Compound	Symmetry	Theory	Remark	N(E) within ~0.4 eV of EF [states/eV per atom]	max. atomic spin moment ms [Bohr magnetons]
trigonal Ba3Ru2NiO9	P-3m1	HSE	not the ground state	0.000	1.779